Computed values

| crystal | space group | system | functional | remark | result |
|---|---|---|---|---|---|
| Cd₀.₇₅Pd₀.₂₅Se | P6₃mc, No. 186 | random solid solution | r²SCAN+rVV10 | The cell didn't keep the structure that is given, since its atoms moved up to 1.1 Å from their sites and it was strained by 6%, so its values are those of a distorted form | volume 26 Å3/atom |
| C40 NbSi2 | P6222 | (10-11) surface, ending in half a plane of Si over Si | r²SCAN | - | surface energy σ 1.9 J/m2 |